Al3AsSb2 (space group I-4m2) by SCAN -> hole mass (harmonic mean over directions) 0.203 m_e
SrCaNCl (space group R3m, #160), +3.6% biaxial strain parallel to (0001) by PBE -> lattice constant a 3.920 Å, lattice constant c 20.27 Å, density 3.272 g/cm³, mean distance to the nearest neighbour 2.696 Å, shortest distance from N to its first shell of neighbours 2.554 Å, longest distance from N to its first shell of neighbours 2.634 Å
rutile titania by SevenNet-l3i5 (machine-learned potential) -> energy relative to the P3121 structure -8.47 meV/atom
Mo6SbS8 (space group R-3, #148), +4.5% biaxial strain parallel to (0001) by r2SCAN -> density of states within about 0.4 eV of the Fermi level 0.457 states/eV per atom, energy relative to the unstrained cell 26.75 meV/atom, mean in-plane stress, positive in tension 4.539 GPa
Se (space group P3121), +4.5% biaxial strain in the (0001) plane, other dimensions held by PBE+D3(BJ) -> energy relative to the unstrained cell 10.58 meV/atom, mean in-plane stress, positive in tension 1.377 GPa
GaInAl2O6 (space group P-3m1) by PBEsol -> formation energy -2.42 eV/atom
KNaLi2Se2 (space group P4mm, #99) by SCAN (remark: doubtful) -> hole mass (harmonic mean over directions) 0.797 m_e
Nb2SeS (space group P-6m2) by HSE03 -> calculated band gap 0.00 eV
Ir2Co3 (space group Immm, #71), -2.25% biaxial strain parallel to (001) by PBE -> net magnetic moment 0.94 μB/atom
PbSnS3 (space group R3m, #160), +1.6% biaxial strain parallel to (0001) by rev-vdW-DF2 -> strain normal to the (0001) plane -2.969 %
CoPt2NiSi4 (space group Pm, #6), under an applied pressure of 6 GPa by r2SCAN -> longest distance from Ni to its first shell of neighbours 2.816 Å, change in volume -2.791 %
tetragonal perovskite PTO, +0.8% strain applied along the [001] axis by PET-OMat-S (machine-learned potential) -> lowest optical phonon at the zone centre (negative if imaginary) 93.48 cm⁻¹